First-principles data

## cubic (zinc-blende) ZnS(110) with a 1:1 H2S:top-layer Zn ratio, one third of the H2S split to SH + H, surface S atom (bonded to 2 H; donating an H bond to S; 1.6 Å above the adsorbate-free surface's top heavy atom) beside reacted aniline (bonded to the surface, from which H2S came loose), coverage 0.82 per nm²
r²SCAN+rVV10 results
remark: the surface is metastable, as it has a lower form; other products may be lower
shortest S–H bond length: 1.34 Å
length of the longest sulfur–hydrogen bond: 1.35 Å
H···A contact length of the donated hydrogen bond (A = S): 2.61 Å